We ran r2SCAN on tetragonal MgCoGa in P4/nmm, No. 129 and found that its shear modulus is 50 GPa and its Young's modulus is 123 GPa.

We ran r2SCAN on cubic CaNi4Sn in F-43m, No. 216 and found that its shear modulus is 43 GPa and its Young's modulus is 117 GPa.

When orthorhombic Ba3BeO3(O2) in Pma2, No. 28 is calculated with PBEsol, the shear modulus is 26 GPa and the Young's modulus is 68 GPa.

When rhombohedral ThPaC2 in R-3m, No. 166 is calculated with r2SCAN+rVV10, the shear modulus is 82 GPa and the Young's modulus is 210 GPa.

We ran r2SCAN+rVV10 on rhombohedral MgAl2S4 (magnesium thioaluminate) in R-3m, No. 166 and found that its shear modulus is 24 GPa and its Young's modulus is 60 GPa.

We ran r2SCAN on hexagonal Mn5FeGe3 in P63/mcm, No. 193 and found that its shear modulus is 46 GPa and its Young's modulus is 119 GPa.

We ran r2SCAN on tetragonal Zr4Nb4Si8Sb4Se3S in P4mm, No. 99 and found that its shear modulus is 86 GPa and its Young's modulus is 208 GPa.

We ran r2SCAN+rVV10 on tetragonal TiGeO4 in I-4m2, No. 119 and found that its shear modulus is 76 GPa and its Young's modulus is 203 GPa.

We ran r2SCAN on tetragonal Ti4Ni15Sb in P4/m, No. 83 and found that its shear modulus is 102 GPa and its Young's modulus is 264 GPa.

We ran r2SCAN on tetragonal ThRuC2 in P41, No. 76 and found that its shear modulus is 57 GPa and its Young's modulus is 156 GPa.

We ran PBEsol on tetragonal Be2BPN4 in I-4, No. 82 and found that its shear modulus is 226 GPa and its Young's modulus is 530 GPa.

We ran PBEsol on tetragonal BaHfTi2N4 in P4/nmm, No. 129 and found that its shear modulus is 58 GPa and its Young's modulus is 154 GPa.